First-principles data

Rb2SrIn [P4/mmm] | PET-OMat-S (machine-learned potential) (remark: without LO-TO splitting) | highest optical phonon frequency at Γ: 78 cm^-1
ZrVRu2 intermetallic [#225] | HSE (remark: without LO-TO splitting) | highest optical phonon frequency at Γ: 228 cm^-1